First-principles data

orthorhombic Fe₄Ni₃Rh in Pmma, Pd on the Rh site, 1 in 4; r²SCAN; energy of substitution 0.05 eV